Calculated properties

Ge4S2TeSe in Pm was studied in r²SCAN+rVV10 (remark: doubtful: the cell and its end members may not have kept one structure), where its energy of mixing from Ge2SSe and Ge2STe in the P21/m structure equals 3.632 meV/atom.